{"formula": "TS of the ligand exchange SiH3I(g) + BH3(g) → SiH4(g) + BH2I(g)", "case": "on the S = 0 spin surface", "xc": "ωB97X-D3(BJ)", "d(B–I) of the forming bond [angstrom]": 2.32, "B–I Mayer bond order (forming bond)": 0.74}